Calculated properties

La10RuAl3 (space group P63/mmc) / r2SCAN / field gradient Vzz (Ru): 5.60 ×10²¹ V/m² / field gradient's asymmetry (Ru): 0.00 / quadrupole coupling size (Ru): 62.3 MHz / highest NQR line (Ru): 18.7 MHz / field gradient Vzz (Al): 1.38 ×10²¹ V/m² / field gradient's asymmetry (Al): 0.53
Hf3Bi (space group Cmcm) / r2SCAN / formation energy: -0.1 eV per atom
Tb3Co3Ga (space group Cmcm) / r2SCAN / bulk modulus: 83 GPa
Cs3PbCd2F9 (space group P-3m1) / HSE06 / calculated band gap: 4.8 eV
Mg2NiP (space group Amm2) / r2SCAN / electrons per atom (filled shells, Ni 3d): 9.0 / band centre from the Fermi level (filled shells, Ni 3d): -2.03 eV / electrons per atom (filled shells, P 3p): 4.5 / band centre from the Fermi level (filled shells, P 3p): -3.98 eV
Ca3Ir2Zn3 (space group Cmcm), 193Ir Mössbauer parameters / r2SCAN / isomer shift against Ir metal (Ir): 1.22 mm/s
La6In5Bi (space group Immm) / r2SCAN / electrons per atom (filled shells, La 5d): 2.2 / band centre from the Fermi level (filled shells, La 5d): -1.78 eV / electrons per atom (filled shells, La 4f): 0.1 / band centre from the Fermi level (filled shells, La 4f): -1.09 eV / electrons per atom (filled shells, In 5s): 1.2 / band centre from the Fermi level (filled shells, In 5s): -5.35 eV
Ca2CoO4 (space group P2_1/c) / r²SCAN+U / largest spin moment within a sphere: 2.94 μB / best other order less best altermagnet: -6.3 meV per magnetic atom